Q: What does DFT (r2SCAN) give for the barium tin oxide BaSnO2 (space group P2_1/c, no. 14)?
A: The average longitudinal optical (LO) phonon energy is 39 meV.

Task: estimate the r2SCAN+rVV10 and r2SCAN result for BaIn2Se2S2 (space group Cccm, no. 66).
Answer: average longitudinal optical (LO) phonon energy 27 meV

Q: What does DFT (r2SCAN) give for InAlP2 (space group P-4m2)?
A: The average longitudinal optical (LO) phonon energy is 47 meV.

Task: estimate the DFT (r2SCAN) result for Ta12MoO33 (space group C2).
Answer: average longitudinal optical (LO) phonon energy 72 meV

Q: What does DFT (r2SCAN) give for the calcium magnesium copper phosphide Ca2Mg2CuP3 (space group P6_3/mmc, no. 194)?
A: The average longitudinal optical (LO) phonon energy is 39 meV.

Q: What does DFT (r2SCAN) give for Tb2OSeF2 (space group P6_3/m, no. 176)?
A: The average longitudinal optical (LO) phonon energy is 45 meV.

Task: estimate the r2SCAN+rVV10 and r2SCAN result for the yttrium gold selenide YAuSe2 (space group Pmn2_1, no. 31).
Answer: average longitudinal optical (LO) phonon energy 19 meV

Task: estimate the r2SCAN+rVV10 and r2SCAN result for BaYAgTe2Se (space group Cmcm, no. 63).
Answer: average longitudinal optical (LO) phonon energy 20 meV

Task: estimate the DFT (r2SCAN) result for MgB2C2 (space group Cmce).
Answer: average longitudinal optical (LO) phonon energy 69 meV

Task: estimate the DFT (r2SCAN) result for TiGeO4 (space group I-4m2, no. 119).
Answer: average longitudinal optical (LO) phonon energy 94 meV

Task: estimate the DFT (r2SCAN) result for Sr2AlVO6 (space group Fm-3m).
Answer: average longitudinal optical (LO) phonon energy 84 meV

Task: estimate the r2SCAN+rVV10 and r2SCAN result for BaSr3Sb2O (space group I4mm, no. 107).
Answer: average longitudinal optical (LO) phonon energy 24 meV

Q: What does DFT (r2SCAN) give for the lanthanum tungsten nitride La2WN4 (space group Fddd, no. 70)?
A: The average longitudinal optical (LO) phonon energy is 51 meV.

Task: estimate the r2SCAN+rVV10 and r2SCAN result for the lanthanum yttrium scandium selenide La2YScSe6 (space group P2_1/c, no. 14).
Answer: average longitudinal optical (LO) phonon energy 27 meV

Q: What does r2SCAN+rVV10 and r2SCAN give for the copper indium gallium selenide CuInGa4Se8 (space group P-42m, no. 111)?
A: The average longitudinal optical (LO) phonon energy is 27 meV.

Task: estimate the DFT (r2SCAN) result for SrBi2B4O10 (space group P-1, no. 2).
Answer: average longitudinal optical (LO) phonon energy 52 meV

Task: estimate the DFT (r2SCAN) result for RuGa3 intermetallic (space group P4_2/mnm, no. 136).
Answer: average longitudinal optical (LO) phonon energy 28 meV

Task: estimate the DFT (r2SCAN) result for the lutetium aluminum oxide Lu3AlO6 (space group R-3, no. 148).
Answer: average longitudinal optical (LO) phonon energy 77 meV

Task: estimate the r2SCAN+rVV10 and r2SCAN result for anorpiment (As2S3).
Answer: average longitudinal optical (LO) phonon energy 34 meV

Task: estimate the DFT (r2SCAN) result for Al2CO (space group P-4m2, no. 115).
Answer: average longitudinal optical (LO) phonon energy 90 meV

Task: estimate the DFT (r2SCAN) result for zinc-blende GaAs (space group F-43m).
Answer: average longitudinal optical (LO) phonon energy 36 meV

Task: estimate the r2SCAN+rVV10 and r2SCAN result for Na3Sr3GaAs4 (space group P63mc).
Answer: average longitudinal optical (LO) phonon energy 23 meV

Q: What does DFT (r2SCAN) give for Ca3(BO3)As (space group P6_3/mmc, no. 194)?
A: The average longitudinal optical (LO) phonon energy is 44 meV.

Task: estimate the DFT (r2SCAN) result for NdCuOTe (space group P4/nmm, no. 129).
Answer: average longitudinal optical (LO) phonon energy 33 meV

Task: estimate the DFT (r2SCAN) result for pyrite-type ZnSe2 (space group Pa-3, no. 205).
Answer: average longitudinal optical (LO) phonon energy 21 meV

Q: What does DFT (r2SCAN) give for the neodymium holmium sulfide NdHo3S6 (space group P2_1/m, no. 11)?
A: The average longitudinal optical (LO) phonon energy is 37 meV.

Q: What does DFT (r2SCAN) give for Y6Al2SiS14 (space group P3, no. 143)?
A: The average longitudinal optical (LO) phonon energy is 37 meV.

Task: estimate the r2SCAN+rVV10 and r2SCAN result for the barium mercury sulfide BaHgS2 (space group Pmc2_1, no. 26).
Answer: average longitudinal optical (LO) phonon energy 24 meV

Q: What does r2SCAN+rVV10 and r2SCAN give for Ruddlesden-Popper Ba4Zr3S10 (space group I4/mmm, no. 139)?
A: The average longitudinal optical (LO) phonon energy is 35 meV.

Task: estimate the DFT (r2SCAN) result for Ba7Pt(BO3)6 (space group R-3).
Answer: average longitudinal optical (LO) phonon energy 44 meV

Q: What does DFT (r2SCAN) give for the yttrium silver hafnium sulfide YAgHfS4 (space group Imma, no. 74)?
A: The average longitudinal optical (LO) phonon energy is 34 meV.

Q: What does r2SCAN+rVV10 and r2SCAN give for Ag2GeSe2S (space group Cmc2_1, no. 36)?
A: The average longitudinal optical (LO) phonon energy is 23 meV.